Calculations on an In-site vacancy near the interface of HfO2 atop In-terminated InAs(001) (3.5 Å into the InAs from interface 2, the lower cation-terminated (001) face of InAs against HfO2, at a site bonded to 4 As) with DFT (r2SCAN) (remark: one site in one model; one charge is only metastable; a nearby site is lower; a lower state of another sort isn't counted; not converged with the cell's size; the same calculation in HSE06 missed its lab check) yield a transition level above valence band of InAs (-1/-3) of 0.48 eV.
Calculations on a near-interfacial In DB backed by one O and two As in the Al2O3/InAs(001) heterostructure (In-terminated substrate) (within InAs at 0.5 Å from interface 2, formed by Al2O3 and the lower InAs(001) surface ending in a cation plane) with DFT (r2SCAN) (remark: one site in one model; one charge is only metastable; a nearby site is lower; a lower state of another sort isn't counted; the same calculation in HSE06 failed its lab check on Si and SiC) yield a transition level above valence band of InAs (+1/0) of 0.80 eV.